Simulation summary

Compound  System  Method  Remark  Result
GaS multilayer of 4 layers with stacking sequence AbbA, BccB, CbbC, BccB  bottom-up stacking notation, uppercase anions  r2SCAN+rVV10  not checked against measurements  mean electrostatic potential at layer 2's atoms minus layer 1's (from the bottom) -4.2 mV; electron transfer upward from layer 1 to layer 2 0.50 ×10¹² cm⁻²; mean electrostatic potential at layer 3's atoms minus layer 2's (from the bottom) 0.5 mV; electron transfer upward from layer 2 to layer 3 -0.01 ×10¹² cm⁻²; mean electrostatic potential at layer 4's atoms minus layer 3's (from the bottom) -6.8 mV; electron transfer upward from layer 3 to layer 4 0.03 ×10¹² cm⁻²
stack of 6 MoS$_{2}$ monolayers in AbA BcB AbA CaC BcB CaC order  bottom-up stacking notation, uppercase anions  rev-vdW-DF2 with spin-orbit coupling  not checked against measurements  mean electrostatic potential at layer 2's atoms minus layer 1's (from the bottom) -51.3 mV; mean electrostatic potential at layer 3's atoms minus layer 2's (from the bottom) 61.6 mV; mean electrostatic potential at layer 4's atoms minus layer 3's (from the bottom) 63.3 mV; mean electrostatic potential at layer 5's atoms minus layer 4's (from the bottom) 62.0 mV; mean electrostatic potential at layer 6's atoms minus layer 5's (from the bottom) -70.4 mV